Calculated properties

Calculations on boron substituting for silicon (site 2 of 5) in Sn2Si5 (C2/m, No. 12) (site fraction 1/30) with SevenNet-0 (machine-learned potential) yield a substitutional energy of 1.12 eV. With DFT (r2SCAN), we obtain for germanium substituting for antimony in K2AuSb (Cmcm, No. 63) (site fraction 1/8) an a of 10.40 Å, a unit-cell edge length b of 7.874 Å, a lattice constant c of 6.581 Å, a mean dopant–neighbour distance over the 2 closest atoms of 2.485 Å and a lattice volume change on a per-atom basis of -0.919 %. With PET-OMat-S (machine-learned potential), we obtain for neutral selenium on the germanium site in GeSe2 (I-42d, No. 122) (in the germanium-rich limit, using a cell of 30 atoms) a formation energy E_f of 2.51 eV. With DFT-LDA, we obtain for NpAsS (P4/nmm, No. 129) a density of states within about 0.4 eV of the Fermi energy of 1.798 states/eV per atom, a spin polarization near the Fermi level of 83.78 % and a largest atomic spin magnetic moment of 3.187 μ_B. Calculations on a (001)-oriented Hf2Ta2C3 surface (C2/m, No. 12) (film thickness 15.9 Å) with rev-vdW-DF2 (remark: doubtful: it includes the strain energy of another functional's geometry) yield a γ_surf of 2.83 J/m². Calculations on HfNbTa6C4 (Cm, No. 8) with DFT-LDA (remark: doubtful: it includes the strain energy of another functional's geometry) yield an E_form of -0.61 eV atom⁻¹. Calculations on a neutral H interstitial in Mg4AlSn (P4/mmm) (24-atom cell, from the pure elements) with DFT (r2SCAN) yield a formation energy E_f of -0.01 eV. With HISS, we obtain for a (10-10)-oriented Mg3La3PdAu2 surface (P-62m, No. 189) (film thickness 20.1 Å) a density of states within about 0.2 eV of the Fermi energy of 0.710 states/eV per atom. With DFT-LDA, we obtain for a (110)-oriented MnRhCoZn surface (F-43m, No. 216) (film thickness 4.1 Å) a net spin moment of 1.33 μB/atom. Calculations on Sr2In3 (Fdd2, No. 43) with SOGGA (remark: doubtful: it includes the strain energy of another functional's geometry) yield an E_form of -0.43 eV atom⁻¹. Calculations on a neutral zirconium vacancy defect (site 3 of 4) in Zr3CN2 (P-6m2, No. 187) (relative to the pure elements, supercell of 36 atoms) with PET-OMat-S (machine-learned potential) yield a formation energy E_f of 7.47 eV. Calculations on Ba2ZnNAs (P21/m, No. 11) with hybrid DFT (HSE06) yield a calculated Eg (direct) of 1.423 eV.